First-principles data

Zn₈Ir, (100) film, slab thickness ca. 8 Å, Miller indices {110} in the underlying cubic lattice, Ag substitution at the outermost Zn positions
functional: HISS+SOC
calculated band gap: 0.00 eV

Mg3La3Au2In (space group P-62m)
functional: HISS
calculated band gap: 0.00 eV

tetragonal Ga₄NPAs₂ (space group I-42m)
functional: DFT-HSE06
calculated band gap: 1.01 eV

triclinic Ga₂NP (space group P1)
functional: LMBJ
calculated band gap: 1.21 eV

monoclinic BiBa₂SbO₆, (010)-oriented surface, 6.0 Å thick film
functional: BEEF-vdW
calculated band gap: 2.21 eV

SnTiNb2S8 (space group Cm), sheet, 2 layers
functional: HSE06+D3(BJ)
calculated band gap: 0.00 eV

trigonal Sn₂NiPd (space group P-3m1), (11-20)-oriented surface, 8.0 Å thick film
functional: DFT-HSE06
calculated band gap: 0.00 eV

trigonal Sn₃CuAuCo (space group P-3m1), (10-10)-oriented surface, 3.5 Å thick film
functional: DFT-PBEsol
calculated band gap: 0.00 eV

tetragonal GaRhRuTa (space group I-4m2), (100)-oriented surface, 6.2 Å thick film
functional: HISS
calculated band gap: 0.00 eV

tetragonal In₂PdMg₅ (space group I4/mmm)
functional: DFT-r2SCAN
calculated band gap: 0.00 eV

trigonal In₂TaTi₃C₂ (space group P3m1), (11-20)-oriented surface, 7.8 Å thick film
functional: DFT-HSE06
calculated band gap: 0.00 eV

monoclinic In₂Nb₅ (space group C2/m)
functional: DFT-PBEsol
calculated band gap: 0.00 eV

rhombohedral AlCoLa₂O₆ (space group R-3), (11-20)-oriented surface, 10.7 Å thick film
functional: DFT-HSE06
calculated band gap: 3.19 eV

TaCoAl2 (space group P4/mmm), (110) surface, 6.0 Å film
functional: DFT (LDA)
calculated band gap: 0.00 eV

tetragonal AlRh₅Ti₄ (space group P4/mmm)
functional: AM05
calculated band gap: 0.00 eV

SrLa4Ag5 (space group P4/mmm), (110) surface, 10.7 Å film
functional: DFT-r2SCAN
calculated band gap: 0.00 eV